MnP-type platinum monosilicide, neutral Bᵢ defect, supercell of 32 atoms by PBEsol => mean density of states in a window of roughly ±0.4 eV centred on E_F 0.276 states/eV per atom
Li [Im-3m], neutral Li vacancy, 54-atom cell by TPSS => mean density of states in a window of roughly ±0.4 eV centred on E_F 0.485 states/eV per atom
nickel monogermanide, (001) surface slab, approximately 12 Å thick by PBE => vacuum work function 4.37 eV
TiRbCsF₆ [No. 156], (112̄0)-oriented surface, 9.1 Å slab by PBE => IP 7.86 eV
gallium monotelluride [No. 160], freestanding sheet, N = 2 layers by rSCAN => m_h* (harmonic average over directions) 1.563 m0
IrCo [R-3m], (11-20) surface, 5.2 Å film by PBE => mean density of states in a window of roughly ±0.2 eV centred on E_F 1.469 states/eV per atom, spin polarization P close to the Fermi level -17.63 %, largest local spin magnetic moment μ_spin 1.744 μB
Al₂Ga₂PAs₃ [No. 160], (112̄0)-oriented surface, 3.9 Å slab by LDA => conduction band minimum below the vacuum level 3.98 eV
NiPdCo₂ [No. 166], (112̄0)-oriented surface, 5.1 Å slab by EAM (force field) => surface energy per unit area 1.95 J/m²
Li2ZrF6 [P-31m], (10-10) surface, 8.6 Å film by LAK (remark: doubtful: it includes the strain energy of another functional's geometry) => surface energy per unit area 0.45 J/m²
niobium(III) nitride [No. 109], (110)-oriented surface, 7.1 Å slab by PBEsol (remark: doubtful: the gap is so narrow that the bands may be crossed or inverted) => calculated band gap 0.08 eV; vs experimental value: bulk NbN (phase not stated): band gap = 0 eV (a metal, no gap)
HfSe2 [P63/mmc] by PBE+D3(BJ) => unit-cell edge length a 3.634 Å, unit cell dimension c 12.66 Å, density 7.715 g cm⁻³, avg. NN distance r_NN 2.687 Å, avg. interlayer spacing 6.332 Å; vs experimental value: HfSe2 (P-3m1): density = 7.46 g/cm³
RbLuOS [R3m], (11-20) surface, 3.7 Å film by PBE+D3(BJ) (remark: doubtful: it includes the strain energy of another functional's geometry) => surface energy per unit area 0.46 J/m²